crystal; system; method; remark; result
α-quartz SiO2(0001) with 9.7 F per nm² and adsorbed HCl; 0.70 intact molecules per nm²; HSE06-D3//r²SCAN+rVV10; not checked against measurements; Ead (negative values indicate attraction to the surface) -0.20 eV
H2O adsorbed on fluorinated α-Al2O3(0001), with 5.1 terminal F and 5.1 bridging F per nm²; coverage 0.73 per nm², intact; ωB97M-V//r²SCAN+rVV10; "not checked against measurements; a bond of the surface opens"; Ead (negative values indicate attraction to the surface) -1.40 eV
Cr(CO)6 adsorbed on bare Si(100), with buckled dimers (p(2×2)); coverage 0.85 per nm², intact; ωB97M-V//r²SCAN+rVV10; the same calculation in r2SCAN+rVV10 missed its lab check; Ead (negative values indicate attraction to the surface) -0.70 eV
SiHF3/Ir(211) adsorption system; -; r²SCAN+rVV10//rev-vdW-DF2; the same calculation in rev-vdW-DF2 missed its lab check; "adsorption energy, with more negative values meaning stronger binding -0.39 eV; energy of formation from HF(g), SiH4(g) and H2(g) -4.55 eV"
HBr adsorbed on amorphous HfO2 with 6.7 OH per nm²; coverage 0.84 per nm², intact; RPBE-D3//r²SCAN+rVV10; "not checked against measurements; one small patch, and a learned potential made the glass; at best metastable, as a reacted form is lower in r2SCAN+rVV10"; Ead (negative values indicate attraction to the surface) -0.39 eV
clean amorphous InGaZnO4 with adsorbed RuO4; 0.86 intact molecules per nm²; HSE06-D3//r²SCAN+rVV10; "not checked against measurements; one small patch, and a learned potential made the glass"; Ead (negative values indicate attraction to the surface) -0.77 eV
Cl adatom on Mo(111); -; optB88-vdW//rev-vdW-DF2; the same calculation in rev-vdW-DF2 missed its lab check; "adsorption energy, with more negative values meaning stronger binding -4.38 eV; energy of formation from HCl(g) and H2(g) -2.18 eV"
Ti(NMe2)4 adsorbed on β-Si3N4(0001) with 6.0 F and 6.0 NH per nm²; 0.67 intact molecules per nm²; rev-vdW-DF2//r²SCAN+rVV10; not checked against measurements; Ead (negative values indicate attraction to the surface) -0.54 eV
TiCl4 adsorbed on Ru(0001), with a quarter layer of O in hcp hollows (2×2); coverage 0.99 per nm², intact; rev-vdW-DF2; "not checked against measurements; partly dissociated, with a bond stretched by over 18%; at best metastable, as a reacted form is lower in r2SCAN+rVV10; a bond of the surface opens"; Ead (negative values indicate attraction to the surface) -2.47 eV
Cl adatom on Rh(111) already carrying 7.9 CO species/nm²; surface cell area 1.01 nm²; RPBE//rev-vdW-DF2; the same calculation in rev-vdW-DF2 missed its lab check on clean surfaces; "adsorption energy, with more negative values meaning stronger binding -2.20 eV; ΔΔE_ads vs. clean surface (positive = weaker binding) 0.75 eV"
CO adsorbate on a clean NiAl(110) substrate; 1.08 intact molecules per nm²; rev-vdW-DF2; the same calculation in r2SCAN+rVV10 missed its lab check; Ead (negative values indicate attraction to the surface) -1.28 eV
SiH4 adsorbate on a clean TiN(100) substrate; 0.86 intact molecules per nm²; RPBE; the same calculation in r2SCAN+rVV10 missed its lab check; Ead (negative values indicate attraction to the surface) 0.09 eV
SiF2/hydroxylated m-ZrO2(-111), bridging OH density 4.5 nm⁻²; 0.75 intact molecules per nm²; rev-vdW-DF2//r²SCAN+rVV10; "not checked against measurements; a bond of the surface opens"; Ead (negative values indicate attraction to the surface) -1.79 eV
RuCp2 adsorbed on hydroxylated rutile SnO2(110), with 4.7 terminal OH and 4.7 bridging OH per nm²; coverage 0.78 per nm², intact; RPBE-D3//r²SCAN+rVV10; "not checked against measurements; the gap nearly closes, so it's sensitive to the cell and method; depends on the slab's thickness"; Ead (negative values indicate attraction to the surface) -0.66 eV